DFT results

Calculations on ruthenium on the germanium site in alpha-Ga₄GeO₈ with the study of a defect (r²SCAN, against HSE06's band edges) yield a formation energy of the defect with the Fermi level at mid-gap, under growth conditions that favour it of 0.28 eV.